1. powellite (MoCaO₄), +6.75% shear strain between [110] and [001]: HSE electron effective mass 2.41 m0
2. Ag₂SbScSe₄ (Ama2, no. 40): EV93 electron effective mass 0.91 m0
3. Gd2S3-type Y₂O₃ (Pnma, no. 62), +1.6% biaxial strain in the (001) plane, other dimensions held: GGA-PBEsol electron effective mass 0.70 m0
4. HgCs₂S₂ (C2/m, no. 12): GGA-PBEsol electron effective mass 0.44 m0
5. NbTaO₅ (Pm, no. 6), +1.6% biaxial strain in the (001) plane: r²SCAN (remark: doubtful) electron effective mass 0.49 m0
6. GeH3Cl (Cmc21), +1% biaxial strain in the (001) plane: rVV10 electron effective mass 0.51 m0
7. SnCaCs₂O₄ (P1, no. 1): r²SCAN electron effective mass 0.39 m0
8. Bi₂Sb₂SeTe₅ (Cm, no. 8): PBEsol+D3 (remark: doubtful: the gap is so narrow that the bands may be inverted) electron effective mass 0.12 m0
9. In₄SiO₈ (C2/m, no. 12), at 12 GPa: WC electron effective mass 0.18 m0
10. YLa₃Cd₂O₈ (Amm2, no. 38): LDA electron effective mass 0.62 m0
11. C₂₂H₁₂S₂ (P2₁, no. 4): PBEsol+D3(BJ) electron effective mass 2.10 m0
12. BaTiO3 (P21/m): LDA (remark: doubtful) electron effective mass 1.22 m0 [observed: BaTiO3 (phase not stated): electron mass = 10 m_e (smallest effective mass, slightly oxygen-deficient)]
13. K2CaPbBr6 (Fm-3m): HSE electron effective mass 0.43 m0
14. SnSiO4 (P312), +3% biaxial strain in the (0001) plane, other dimensions held: GGA-PBEsol electron effective mass 0.63 m0
15. AgAl3P2Se2 (P-4m2): r²SCAN electron effective mass 0.40 m0
16. Ga₂Se₂Te (I4₁md, no. 109), -1% biaxial strain in the (100) plane: MS2 (remark: doubtful) electron effective mass 0.39 m0
17. HfCd₃Se₂Br₆ (P2₁/c, no. 14): MS1 (remark: doubtful) electron effective mass 0.88 m0
18. Ca3In3Si2TaO14 (P321): HSE electron effective mass 0.51 m0
19. PdTi₂S₆ (P1̄, no. 2): r2SCAN+D3(BJ) (remark: doubtful) electron effective mass 0.39 m0
20. Ga₃Sc₅N₈ (C222, no. 21): mBEEF (remark: doubtful) electron effective mass 0.44 m0
21. Tl2CdGeS4 (I-42m): HSE electron effective mass 0.40 m0
22. Mg2Cd2ZnSe5 (Cm): r²SCAN electron effective mass 0.16 m0
23. SnTiSr₂O₆ (Fm3̄m, no. 225): r²SCAN (remark: doubtful) electron effective mass 3.30 m0
24. Hf₃Sr₄O₁₀ (I4/mmm, no. 139), at 15 GPa: GGA-PBEsol electron effective mass 0.45 m0